First-principles data

1. InGaZnO4 (amorphous, low density, 5.53 g/cm³), O atom (bonded to 1 In, 1 Ga and 2 Zn; 2.87 Å from the defect) at an O vacancy holding one H (charge +1; as H on metal; the missing O was bonded to 2 In and 1 Ga; nearest metals Ga at 2.0 Å, In at 2.1 Å, In at 2.7 Å, Ga at 3.0 Å and Zn at 3.3 Å): r²SCAN (remark: not checked against measurements; a learned potential made the glass; without the cell's charged background, about 0.2 eV higher per unit of positive charge; with the core hole its sign may differ) initial-state O 1s binding-energy shift (relative to its element's mean in the defect-free film) -0.19 eV, initial-state O 1s binding-energy shift (relative to the same atom without the defect) 0.12 eV